Calculated properties

- amorphous InGaZnO4 (cooled at 3 K/ps), Ga atom (bonded to 4 O; 2.69 Å from the defect) at an O vacancy (charge +2; the missing O was bonded to 2 In, 1 Ga and 1 Zn; nearest metals In at 2.3 Å, Zn at 2.4 Å, In at 2.4 Å, Ga at 2.7 Å and Zn at 3.2 Å): r²SCAN (remark: such values missed their lab check; a learned potential made the glass) ⁷¹Ga quadrupole coupling constant (C_Q) 33.6 MHz, ηQ 0.51